Calculated properties

At the optB88-vdW//r²SCAN+rVV10 level, the reaction Ru(tmm)(CO)3 → Ru(tmm)(CO)2* + CO (Ru(tmm)(CO)3 = tricarbonyl(trimethylenemethane)ruthenium) at a full inhibitor layer of bis(dimethylamino)dimethylsilane (bound by SiMe2(NMe2)2 + H* → SiC4H12N* + C2H7N; 0.7 per nm²) on methylated amorphous SiO2 (a model of SiOCH), with 2.8 Si-CH3 and 1.4 OH per nm² (1.45 nm² cell) (remark: not checked against measurements; from a constrained structure, not a true saddle; one patch of a glass that a learned potential made; the constraint may raise the top; the slab may have a lower form) shows a ΔE$_{TS}$ (vs. separated reactants) of 1.82 eV, an activation barrier relative to the adsorbed state of 2.62 eV and an E$_{TS}$(inhibited) − E$_{TS}$(uninhibited), each at its best site of 0.87 eV.
According to rev-vdW-DF2//r²SCAN+rVV10, the reaction HfCp(NMe2)3 → C11H22HfN3* + H* (by C-H scission; HfCp(NMe2)3 = (cyclopentadienyl)tris(dimethylamido)hafnium) at a full inhibitor layer of trimethoxy(phenyl)silane (bound by SiPh(OMe)3 → SiC9H13O3* + ½ H2; 1.3 per nm²), less one molecule per cell, on clean W(110) surface (supercell area of 1.48 nm²) (remark: not checked against measurements; an unconfirmed saddle) has a ΔE$_{TS}$ (vs. separated reactants) of -1.00 eV, an activation barrier relative to the adsorbed state of 0.41 eV and an E$_{TS}$(inhibited) − E$_{TS}$(uninhibited), each at its best site of 1.67 eV.
According to optB88-vdW//r²SCAN+rVV10, the reaction [C6H13S]* + Ru(EtCp)2 → EtCp* + [C6H13S]Ru(EtCp) (Ru(EtCp)2 = bis(ethylcyclopentadienyl)ruthenium) at a full inhibitor layer of hexanethiol (bound by HexSH → C6H13S* + ½ H2; 5.7 per nm²) on clean Ru(0001) surface (supercell area of 1.57 nm²) (remark: not checked against measurements; an inhibitor lifts off the surface, over an unknown barrier; from a constrained structure, not a true saddle) has a ΔE$_{TS}$ (vs. separated reactants) of 6.66 eV and an activation barrier relative to the adsorbed state of 7.24 eV.